Simulation summary

CaNi2Zn3 [P6/mmm]; PBE; volume 16.0 Å³/atom
EuSe2 [I4/mcm, #140]; r2SCAN; theoretical density 6.57 g/cm3; energy of cohesion 3.97 eV/atom; electronic DOS g(E_F) 0.14 per eV per atom
KNiO2 [P21/c]; r2SCAN+U; calculated VBM–CBM gap 0.70 eV
SrO [Pm-3m]; r2SCAN; theoretical density 5.76 g/cm3; formation energy with respect to competing phases 381 meV atom⁻¹; energy of cohesion 4.91 eV/atom [measured: SrO (Fm-3m): cohesive energy = 5.205 eV per atom; SrO (cubic, Fm-3m): density = 5.1 g/cm³ (298 K)]